First-principles data

Calculations on a Janus monolayer of SnS-type PbSnS2 with the SnS half above and the PbS half below (uniform polarization reversal at fixed lattice, s is the path length over all atoms) with r²SCAN+rVV10 (remark: not checked against measurements) yield an energy relative to the start at s = 0.1 Å of 7.4 meV per 4-atom cell, an energy relative to the start at s = 0.21 Å of 18.4 meV per 4-atom cell, an energy relative to the start at s = 0.28 Å of 22.6 meV per 4-atom cell, an energy relative to the start at s = 0.38 Å of 23.6 meV per 4-atom cell, an energy relative to the start at s = 0.44 Å of 22.9 meV per 4-atom cell and an energy relative to the start at s = 0.52 Å of 18.8 meV per 4-atom cell.